r2SCAN+rVV10 run on lone Mo adatom on the Mn-alloyed Ru(0001) surface, with Mn in 25% of top-layer sites (remark: not checked against measurements; the program warned about an electronic state; the added element's arrangement is assumed) finished: hopping barrier along the easiest diffusion direction = 1.257 eV
GGA-PBEsol run on lone Co adatom on the In-alloyed Cu(111) surface, with In in 25% of top-layer sites (remark: not checked against measurements; the added element's arrangement is assumed) finished: hopping barrier along the easiest diffusion direction = 0.576 eV, adatom–substrate atom exchange barrier = 0.856 eV
r2SCAN+rVV10 run on lone Ru adatom on the Sb-alloyed Mo(110) surface, with Sb in 25% of top-layer sites (remark: not checked against measurements; the adatom is partly embedded, or the surface buckles under it; the added element's arrangement is assumed) finished: hopping barrier along the easiest diffusion direction = 1.085 eV, adatom–substrate atom exchange barrier = 0.271 eV